First-principles data

osmium tetrachloride (OsCl4) [Cmmm], +2% biaxial strain in the (001) plane, other dimensions held / rev-vdW-DF2 / highest spin moment of any atom 1.282 μ_B / strain energy 0.929 meV per atom / mean in-plane stress (negative in compression) 0.619 GPa
C26H8Cl2F14N2O4 [P-1] / evGW0@r2SCAN / computed band gap E_g 3.94 eV
Cd3SSe6Zn4 [Cm], +0.75% uniaxial strain along [010] / PET-OMat-S (machine-learned potential) / atomic volume 25.7 Å³/atom
C6H8Cl6Cu2N4 [P-1] / r2SCAN+D3(BJ) (remark: not the ground state) / largest Cl–ligand distance in the first coordination shell 2.640 Å